Si–C bond cleavage by HF in the low-k organosilicate cluster model Si(OSiH3)3-CH3 in aqueous solution, direct mechanism with no adduct intermediate, 3 additional explicit waters, etchant concentration 1 mol/L
functional: ωB97M-V/C-PCM//B3LYP-D4
remark: this method missed its lab check
Gibbs free energy of the reactant complex relative to the separated reactants at 25 °C: 35.8 kJ mol⁻¹
Gibbs energy of the transition state relative to the separated reactants (Si-F forms, Si-C breaks and 4 H transfers, 25 °C): 182.0 kJ/mol
product-complex free energy at 25 °C, referenced to the free reactants: -70.9 kJ mol⁻¹